| Formula | Space group | Case | Functional | Result |
|---|---|---|---|---|
| Ta4Rh5Ir | P-1 | 193Ir Mössbauer spectrum | r²SCAN | isomer shift against Ir metal (Ir) 1.16 mm/s |
| Ir2Cu3 | R-3m | - | r²SCAN | states at the Fermi level per eV per atom of its element (Ir 5d) 0.98; states at the Fermi level per eV per atom of its element (Cu 3d) 0.15 |
| La2RhIrSn4 intermetallic | Amm2, orthorhombic | - | r²SCAN | wavelength (dip in reflectance) 440 nm; reflectance (dip in reflectance) 38 % |
| YPuS3 | Pnma | - | r²SCAN | electron mass (along c) 0.67 m_e; electron mass (along b) 0.74 m_e; electron mass (along a) 1.6 m_e |
| Y2Mg intermetallic | Cmcm, orthorhombic | - | r²SCAN | absorption of a small sphere in water (400 to 700 nm) 19 μm²/μm³; absorption of a small sphere in water (700 to 1350 nm) 6.5 μm²/μm³ |
| LuAl intermetallic | Pbcm, orthorhombic | - | r²SCAN | bulk modulus 74 GPa |
| cesium bismuth vanadium chloride (CsBiVCl6) | P312, trigonal | - | r²SCAN+U+rVV10 | nearest neighbours (V–Cl) 2.51 Å; nearest neighbours (Bi–Cl) 2.72 Å; nearest neighbours (Cs–Cl) 3.43 Å |
| MgSb4Se7 | P-3m1, trigonal | - | r²SCAN+rVV10 | electron density of states mass 0.22 m_e; effective density of conduction states at 300 K 2.6e+18 per cm³; distance to the next conduction band 0.18 eV; hole mass 0.36 m_e; hole density of states mass 0.34 m_e; effective density of valence states at 300 K 5.1e+18 per cm³ |
| ScPt2Zn2 intermetallic | P21/m, monoclinic | - | r²SCAN | states at Fermi level with spin-orbit coupling 0.39 per eV per atom; cohesive energy with spin-orbit coupling 4.25 eV/atom |
| Pa2InSb3 | P-4m2 | - | r²SCAN+rVV10 | electrons per atom (filled shells, Sb 5s) 1.4; band centre from the Fermi level (filled shells, Sb 5s) -9.37 eV; electrons per atom (filled shells, Sb 5p) 3.2; band centre from the Fermi level (filled shells, Sb 5p) -2.68 eV |
| BaIrSn5 intermetallic | P4/mmm, tetragonal | - | r²SCAN | electrons per atom (filled shells, Ba 5p) 5.9; band centre from the Fermi level (filled shells, Ba 5p) -13.77 eV; electrons per atom (filled shells, Ir 5d) 8.2; band centre from the Fermi level (filled shells, Ir 5d) -2.96 eV; electrons per atom (filled shells, Sn 5s) 1.6; band centre from the Fermi level (filled shells, Sn 5s) -7.14 eV |
| CrPd14Au intermetallic | P4/mmm, tetragonal | - | r²SCAN | states at the Fermi level 1.39 per eV per atom |
| Nb6WPt intermetallic | I4/mmm, tetragonal | - | r²SCAN | states at the Fermi level per eV per atom of its element (Nb 4d) 0.65; states at the Fermi level per eV per atom of its element (W 5d) 0.61; states at the Fermi level per eV per atom of its element (Pt 5d) 0.54 |
| C10H12N2O11S2U | P-1, triclinic | - | r²SCAN+rVV10 shifted to the HSE06 gap | refractive index at 589 nm (at 28° from b) 1.63; refractive index at 589 nm (at 7° from a) 1.76; refractive index at 589 nm (at 18° from c) 1.85 |
| americium titanium vanadium oxide (Am2TiVO6) | C2/m, monoclinic | - | r²SCAN+U | states at Fermi level with spin-orbit coupling 0.90 per eV per atom |
| MgRuSn intermetallic | Fdd2, orthorhombic | - | r²SCAN | states at the Fermi level 0.015 per eV per atom |